Simulation summary

tetragonal Y₂IrPd₃Ga₄ in P4̄m2, silicon replacing gallium (site 2 of 3), on 1 of 12 sublattice sites by BLYP -> electronic DOS in a window of about ±0.4 eV centered on the Fermi energy 0.550 states/eV per atom